Calculated properties

crystal  space group  system  theory  remark  result
NiCoRhO4  P4122  at 300 K  r2SCAN+U  -  cubic anharmonic force as a percentage of the harmonic force at classical thermal displacements 17; percentage share of four-phonon interactions in the scattering of heat-conducting phonons 3; wave-like tunneling share of κ$_L$ in percent 2
Sc$_2$Ba$_3$O$_6$  I4/mmm, #139  T = 600 K  r2SCAN meta-GGA  -  κ$_{ph}$ 2.4 W/m-K; isotopically pure lattice thermal conductivity 2.4 W/m-K; lattice thermal conductivity at a grain size of 100 nm 2.0 W/m-K; phonon thermal diffusivity 1.0 mm²/s; isochoric volumetric heat capacity 2.36 MJ/(m³ K); heat-capacity-weighted anharmonic linewidth-to-frequency ratio in percent 6.3
c-Na$_3$SbS$_4$  -  conduction electrons  r2SCAN+SOC  -  highest power factor normalised by the relaxation time at 300 K 8.5 ×10¹⁰ W/(m K² s); highest power factor normalised by the relaxation time at 600 K 16 ×10¹⁰ W/(m K² s); highest power factor normalised by the relaxation time at 900 K 18 ×10¹⁰ W/(m K² s)
BaPtO3  P63mc  -  r2SCAN meta-GGA  -  enthalpy of formation -1.72 eV per atom
ordered Mg$_{0.875}$Cd$_{0.0625}$Zn$_{0.0625}$O  Pmmm, #47  -  r2SCAN meta-GGA  -  distance to the convex hull 37 meV atom⁻¹; cohesive energy 4.99 eV per atom; crystal density 4.17 g/cm^3
Al$_3$Ca$_3$N$_5$  P$\bar{1}$, #2  -  r2SCAN meta-GGA  -  root-mean-square displacement of nitrogen atoms along a at 298 K 0.076 Å; u$_{rms}$(N) along b at 298 K 0.083 Å; rms displacement of N along c at 298 K 0.078 Å
BeCdS$_2$  P$\bar{4}$m2, #115  T = 300 K  r2SCAN meta-GGA  -  lattice thermal conductivity along the a axis 15 W/m-K; κ$_{ph}$ ∥ b 15 W/m-K; κ$_{ph}$ ∥ c 11 W/m-K
Li$_4$As$_2$O$_7$  P$\bar{1}$, #2  p-type conduction  r2SCAN+SOC  The holes are so heavy that they may hop rather than move in bands, which the calculation assumes  900 K Seebeck coefficient when doped to 1e+18 carriers per cubic centimeter 814 uV/K; 900 K Seebeck coefficient when doped to 1e+19 carriers per cubic centimeter 615 uV/K; 900 K Seebeck coefficient when doped to 1e+20 carriers per cubic centimeter 417 uV/K; 900 K Seebeck coefficient when doped to 1e+21 carriers per cubic centimeter 218 uV/K